Q: What does RPBE give for a normal Si-Si bond close to the Si(001)/SiO2 interface in model 2 (1.9 Å into the Si from interface 1, total charge 0, reaction: Si-Si + NH3 → Si-NH2 + H-Si) (remark: one path at one site in one model; an end point may not be fully relaxed; the path dips below its start; not checked against measurements)?
A: The energy of the initial state relative to the neutral site alone and NH3 in the gas is 0.75 eV.

Task: estimate the r2SCAN+rVV10 result for non-defect Si-O bond near the interface of a-SiO2 covered by a-HfO2 (1.3 Å into the amorphous SiO2 from interface 1, total charge 0, reaction: among the atoms of Si-O + NH3, a step that breaks Hf-O, Hf-O, Si-O, Si-N and N-H and forms Si-N and O-H) (remark: one path at one site in one model; may include a change elsewhere in the stack; not checked against measurements).
Answer: energy of the initial state relative to the neutral site alone and NH3 in the gas -0.12 eV and energy of the final state relative to the neutral site alone and NH3 in the gas 0.38 eV